First-principles data

DFT (r2SCAN) gives ZnCr2F6 [P21/c, #14] a current spin polarization along the optimal direction of 0.0 %, a maximum altermagnetic spin splitting of 0.00 eV, an average AM spin splitting of 0.000 eV and an energy of the lowest non-altermagnetic order relative to the lowest altermagnetic order of -2.0 meV per magnetic atom. DFT (r2SCAN) predicts that tolbachite (CuCl2) has a current spin polarization along the optimal direction of 0.0 %, a maximum altermagnetic spin splitting of 0.00 eV and an average AM spin splitting of 0.000 eV. r²SCAN+U predicts that CaMnP2O7 [P-1, #2] has a current spin polarization along the optimal direction of 0.0 %, a maximum altermagnetic spin splitting of 0.00 eV and an average AM spin splitting of 0.000 eV. DFT (r2SCAN) predicts that ScCoSn [Imm2] has a current spin polarization along the optimal direction of 0.0 %, a maximum altermagnetic spin splitting of 0.00 eV, an average AM spin splitting of 0.000 eV and an energy of the lowest non-altermagnetic order relative to the lowest altermagnetic order of -149.6 meV per magnetic atom. DFT (r2SCAN) predicts that NaOsSiO5 [C2/c, #15] has a current spin polarization along the optimal direction of 0.0 %, a maximum altermagnetic spin splitting of 0.00 eV, an average AM spin splitting of 0.000 eV and an energy of the lowest non-altermagnetic order relative to the lowest altermagnetic order of -23.4 meV per magnetic atom. r²SCAN+U gives V2BO4 [Fd-3m, #227] a current spin polarization along the optimal direction of 67 %, a maximum altermagnetic spin splitting of 1.55 eV, an average AM spin splitting of 0.066 eV and an energy of the lowest non-altermagnetic order relative to the lowest altermagnetic order of 99.2 meV per magnetic atom. r²SCAN+rVV10 gives CrNb2S4 [Cc, #9] a current spin polarization along the optimal direction of 0.0 %, a maximum altermagnetic spin splitting of 0.00 eV, an average AM spin splitting of 0.000 eV and an energy of the lowest non-altermagnetic order relative to the lowest altermagnetic order of -38.1 meV per magnetic atom. r²SCAN+U gives Ba2CoUO6 [Fm-3m, #225] a current spin polarization along the optimal direction of 0.0 %, a maximum altermagnetic spin splitting of 0.00 eV and an average AM spin splitting of 0.000 eV.